| compound | symmetry | functional | heat of formation [eV/atom] |
|---|---|---|---|
| Sc₂AlHg | Fm3̄m | MS2 | -0.5 |